zirconium nitride [Fm-3m], P at a vacancy trap on the N sublattice, P adjacent to 6 Zr / PBEsol on rescaled r²SCAN geometries (remark: not checked against measurements) / vacancy trapping energy of interstitial phosphorus neglecting zero-point energy (positive when trapping is favorable): 5.75 eV / Eb(P–vacancy) for interstitial P (positive = bound, incl. r²SCAN ZPE): 5.75 eV